Calculated properties

With r2SCAN meta-GGA, we obtain for BaCaNi3Ge2 (Pmma) a stiffness matrix element C44 of 33.0 GPa, a stiffness matrix element C55 of 61.6 GPa and a stiffness matrix element C66 of 42.2 GPa.